Simulation summary

Na2Hg(SO4)2 in C2/c | r2SCAN meta-GGA | shortest S–O bond length 1.47 Å | shortest Hg–O bond length 2.28 Å | shortest Na–O bond length 2.35 Å
C20H32Cl9In3P4 in P1 | HSE06 hybrid DFT | calculated E_gap 4.26 eV
orthorhombic LaGaAl2 in Ama2 | r2SCAN meta-GGA | density of states at the Fermi energy 0.32 per eV per atom
tetragonal Pd4AgZn5 in P4/mmm | r2SCAN meta-GGA | principal EFG component V_zz at the Ag site 3.21 ×10²¹ V/m² | EFG asymmetry (Ag) 0.00
Mg2Pd6Cu in P42/mnm | r2SCAN meta-GGA | shortest Pd–Cu bond length 2.57 Å | shortest Mg–Pd bond length 2.66 Å
orthorhombic SrPb4Se5 in Immm | r²SCAN+rVV10 | energy offset between the first and second valence bands 0.37 eV
monoclinic NaHg(SO4)F in C2/c | HSE06 hybrid DFT | calculated lowest direct bandgap 3.79 eV | calculated E_gap with SO coupling 3.65 eV | calculated lowest direct bandgap including spin-orbit interaction 3.74 eV
SrMgZn3 in P42/mmc | r2SCAN meta-GGA | real part ε_1 of the complex permittivity for 633 nm light -14 | imaginary part of the dielectric constant at a wavelength of 633 nm 14
triclinic C12H14N4O6Zn in P-1 | r²SCAN+rVV10 | mean net atomic charge of Zn from Bader analysis 1.39 e | mean net atomic charge of C from Bader analysis 0.67 e | mean net atomic charge of O from Bader analysis -1.27 e | mean net atomic charge of N from Bader analysis -1.29 e | mean net atomic charge of H from Bader analysis 0.24 e
orthorhombic Rh3B in Cmcm | r2SCAN meta-GGA | ρλ along the worst axis 11.3 ×10⁻¹⁶ Ω m² | current spin polarization -8 %
Ti6Ir5Ga in C2/m | r2SCAN meta-GGA | plasma energy ħω_p 1.71 eV | root mean square (RMS) electron velocity on the Fermi surface 2.58 ×10⁵ m/s | ρ·λ 49.4 ×10⁻¹⁶ Ω m² | minimum plasma frequency 1.16 eV | maximum plasma energy ħω_p 2.23 eV | best-axis ρλ 32.1 ×10⁻¹⁶ Ω m²
MnCr3(PO4)4 in Pm | r²SCAN+U | E_form -2.41 eV/atom
orthorhombic Ti3Mn in Cmcm | r2SCAN meta-GGA | color coordinate L* 74 | a* (CIELAB colour) 2 | color parameter b* 2 | chroma in the CIE L*a*b* colour space 3
monoclinic Nb2Te6I in P21/c | r²SCAN+rVV10 | E_form -0.45 eV/atom
Cs3LaCe2Te6 in C2/m | r²SCAN+rVV10 | Ce 4f electron count per atom (filled states) 1.2 | band center ε_4f − E_VBM of occupied Ce states -0.15 eV | Te 5s electron count per atom (filled states) 1.7 | band center ε_5s − E_VBM of occupied Te states -10.49 eV | Te 5p electron count per atom (filled states) 4.8 | band center ε_5p − E_VBM of occupied Te states -1.95 eV
monoclinic KNa3Au2As2 in Pm | r²SCAN + SOC | valence-band spin splitting 0.00 meV | conduction band spin-splitting energy 19 meV | k-linear conduction-band spin-splitting coefficient 0.84 eV Å
cubic PtAgBi in F-43m | r2SCAN meta-GGA (remark: metallic, and in good metals electrons carry most of the heat) | ratio of bulk modulus to shear modulus 7.29 | speed of longitudinal sound waves 3.10 km s⁻¹ | shear wave velocity 1.06 km s⁻¹ | average sound velocity 1.20 km s⁻¹ | Θ_D 127 K | minimum phonon thermal conductivity 0.36 W m-1 K-1
tetragonal Sr2Pt3GaGe4 in P-4m2 | r2SCAN meta-GGA | mean net atomic charge of Sr from Bader analysis 1.41 e | mean net atomic charge of Pt from Bader analysis -1.16 e | mean net atomic charge of Ga from Bader analysis 0.17 e | mean net atomic charge of Ge from Bader analysis 0.12 e
Na2CeCoF8 in P2/m | r²SCAN+U | average electron effective mass 17.00 m0
monoclinic Sc6GeS5 in C2/m | r2SCAN meta-GGA | Sc 3d PDOS at E_F (states/eV/Sc atom) 0.73 | Ge 4s PDOS at E_F (states/eV/Ge atom) 0.003 | Ge 4p PDOS at E_F (states/eV/Ge atom) 0.11 | S 3p PDOS at E_F (states/eV/S atom) 0.058
rhombohedral Sc2Zn16In in R3m | r2SCAN meta-GGA | imaginary dielectric function ε_2 (interband only) at 3 eV 25 | imaginary dielectric function ε_2 (interband only) at 5 eV 4.5
AuScS2 in P2/c | HSE06 hybrid DFT | calculated lowest direct bandgap 2.53 eV | calculated E_gap with SO coupling 1.76 eV | calculated lowest direct bandgap including spin-orbit interaction 2.37 eV
Sr3UO2(TeO3)4 in C2/c | r2SCAN meta-GGA | bulk modulus B 33 GPa
orthorhombic Hf2ZrPtAu2Al3 in Amm2 | r2SCAN meta-GGA | unscreened free-carrier plasma energy ħω_p 2.67 eV | lowest unscreened intraband plasma energy over electric-field directions 2.11 eV | lowest volume plasmon energy E_p 15.61 eV | opaque-surface solar absorptance α_sol 47 % | visible light transmittance of a 10 nm film 23 % | spectral width of the hyperbolic regime 0.00 eV